DFT results

cuprous telluride (Cu2Te) (C2/m, no. 12) | r2SCAN+rVV10 | bulk modulus K: 41 GPa
half-Heusler NbRuSb (F-43m, no. 216) | r2SCAN meta-GGA | bulk modulus K: 182 GPa
PbNi2InO6 (R3, no. 146) | r2SCAN meta-GGA | bulk modulus K: 167 GPa
niobium diarsenide (NbAs2) (C2/m, no. 12) | r2SCAN meta-GGA | bulk modulus K: 135 GPa
Pd2HfIn (Fm-3m, no. 225) | r2SCAN meta-GGA | bulk modulus K: 161 GPa
Y3Cu2In3 (P-62m, no. 189) | r2SCAN+rVV10 | bulk modulus K: 74 GPa
PrAgZn (Imm2, no. 44) | r2SCAN meta-GGA | bulk modulus K: 65 GPa
Cr3Si-type V3Ni | r2SCAN meta-GGA | bulk modulus K: 202 GPa
Ca3Ac2Ge4 (P21/c, no. 14) | r2SCAN meta-GGA | bulk modulus K: 52 GPa
Hf2Ti3C4 (C2/m, no. 12) | r2SCAN meta-GGA | bulk modulus K: 202 GPa
BaSr4O5 (R-3m, no. 166) | r2SCAN+rVV10 | bulk modulus K: 92 GPa
Gd3In5O12 (Ia-3d, no. 230) | r2SCAN meta-GGA | bulk modulus K: 141 GPa